Measurements on unstrained InGaO3 (β-Ga2O3 type, C2/m) find a band gap of 3.3 eV (approximate). HSE06@PBE gives InGaO3 (R-3) (-4.5% uniaxial strain along [11-20]) a theoretical E_gap of 3.00 eV. PW91 predicts that InGaAl2S6 (R3, No. 146) (remark: doubtful: it includes the strain energy of another functional's geometry) has a ΔE_f of -0.81 eV/atom.